Simulation summary

[r2SCAN meta-GGA] LaMg2In (Fm-3m, No. 225): theoretical density = 5.00 g/cc, energy relative to competing phases = 145 meV per atom, cohesive energy = 2.70 eV atom⁻¹, density of states at the Fermi energy = 0.39 per eV per atom